{"formula": "CrIrTe", "sg": "Cmcm, orthorhombic", "case": "at 2 GPa", "xc": "PBEsol+DMFT", "max. long-lived d moment (PM state) [μ_B]": 0.240, "largest equal-time local magnetic moment of any d shell [μ_B]": 2.000, "quasiparticle mass renormalisation": 1.240}